Calculated properties

Compound, Symmetry, Theory, Remark, Mixing energy relative to Pd and Pt in the Fm-3m structure [meV per atom]
L10 PdPt, -, MACE-MPA-0 (machine-learned potential), -, -32.46
PdPt3, Pm-3m, AM05, doubtful: it includes the strain energy of another functional's geometry, -22.91